[r²SCAN] TaSi2 (P3212), Ag substituting for Ta, 1 in 9: electronic DOS in a window of about ±0.4 eV centered on the Fermi energy = 0.289 states/eV per atom